Computed values

We ran r2SCAN on AgCd<sub>2</sub>AlTe<sub>4</sub> (space group I-42m, tetragonal) (temperature: 300, carriers: electrons, doping: 19) and found that its AMSET-calculated n-type mobility at 300 K along the axis with the second-highest mobility is 487 cm²/(V s), its relative contribution of polar optical phonons to electron scattering in the pure crystal at 300 K is 97 %, its inverse electron lifetime due to polar phonons in the impurity-free crystal at 300 K is 27.8 per ps, its μ<sub>n</sub> from AMSET at 300 K and 10¹⁹ electrons/cm³ is 470 cm²/(V s), its σ (AMSET, n<sub>e</sub> = 10¹⁹ cm⁻³, T = 300 K) is 753 S/cm and its peak n-type thermoelectric power factor S²σ at 300 K along the most favorable axis, from AMSET is 6.6 μW/(cm K²).